A bismuth-on-magnesium substitution (site 3 of 3) in Cd$_3$Mg$_3$S$_5$Se (Pm, No. 6) (1 of 6 replaced) was studied in DFT (r2SCAN), where its substitution energy equals 4.3 eV.
Within optB88-vdW, a neutral iron-site vacancy in IrFeTi$_2$ (P4/mmm, No. 123) (32 atoms/cell) is found to have an average DOS within approximately ±0.4 eV of the Fermi level of 0.829 states/eV per atom, a spin polarisation of the electronic states near the Fermi level of 19.18 %, a net spin magnetic moment per cell of 2.414 μB and a maximum atom-resolved spin moment of 0.887 μB.
Within hybrid DFT (HSE06), a neutral lattice vacancy (site 3 of 9) in Si (P2$_1$/m, No. 11) (36 atoms/cell) (remark: doubtful: the cell, or its vacuum, may be too small for this result) is found to have an average outward relaxation of the first-neighbor shell around the defect of 0.186 Å and a maximum host-atom displacement Δr$_{max}$ of 0.808 Å.
Within r2SCAN+SOC, the (110) surface of TiIrZn2 (F-43m) (10.8 Å film) (remark: doubtful: the cell's symmetry or starting geometry may have kept it from a lower structure) is found to have a work function φ of 4.5 eV.
Within DFT-PBEsol, Al substituting for Sn in a sheet of SnAt2 (1 in 12) is found to have a net spin magnetic moment per cell of 1 μB and a maximum atom-resolved spin moment of 0.382 μB.
Y3Sc3RhSi2 (P-62m) was studied in hybrid DFT (HSE06), where its average DOS within approximately ±0.4 eV of the Fermi level equals 0.805 states/eV per atom.
Pt$_2$Ag$_2$Ta (Cm, No. 8) was studied in r2SCAN+SOC, where its average DOS within approximately ±0.4 eV of the Fermi level equals 0.356 states/eV per atom and its alloy formation enthalpy from the I4/m parent compounds TaAg$_4$ and TaPt$_4$ equals -158.0 meV/atom.
Within hybrid DFT (HSE06), AuSnSb2 (I-42d) is found to have an average DOS within approximately ±0.2 eV of the Fermi level of 0.457 states/eV per atom.
Within HISS, ordered Ir$_3$In$_{0.5}$Al$_{0.5}$ (P4/mmm, No. 123) is found to have an average DOS within approximately ±0.4 eV of the Fermi level of 0.646 states/eV per atom.
A rhodium-on-lead substitution in rock salt PbTe (1 of 16 replaced) was studied in DFT (r2SCAN), where its computed energy gap between occupied and unoccupied states equals 0.000 eV.
An iodine-on-tellurium substitution (site 1 of 3) in Pt$_2$TiSe$_3$Te$_3$ (P3m1, No. 156) (1 of 12 replaced) was studied in vdW-DF-cx (remark: doubtful), where its maximum atom-resolved spin moment equals 0.389 μB.
Within DFT (LDA), the (110) MnGe$_4$Se$_5$ surface (I4, No. 79) (film 12.3 angstroms in thickness) is found to have an E$_{vac}$ − E$_{VBM}$ of 4.5 eV.
Bi$_4$AuAg$_3$Sr$_4$ (P$\bar{4}$3m, No. 215) was studied in hybrid DFT (HSE06), where its transverse elastic wave velocity in the polycrystal equals 1.559 km s⁻¹ and its Debye temperature Θ$_D$ from the average sound velocity equals 165.9 K.
Within DFT (r2SCAN), the (110) ordered Hf$_{0.75}$Zr$_{0.25}$C surface (P4/mmm, No. 123) (film 4.6 angstroms in thickness) is found to have an average DOS within approximately ±0.2 eV of the Fermi level of 0.101 states/eV per atom.
A tantalum-on-polonium substitution in PoSbBr (P3m1, No. 156) (1 of 9 replaced) was studied in HSE06+D3(BJ) (remark: doubtful), where its computed widest DOS gap near the Fermi level E$_F$ equals 0.311 eV.
the (11$\bar{2}$0) ordered Hg$_{0.75}$Zn$_{0.25}$Te surface (R3m, No. 160) (film 9.1 angstroms in thickness) was studied in hybrid DFT (HSE06), where its E$_{vac}$ − E$_{VBM}$ equals 5.5 eV.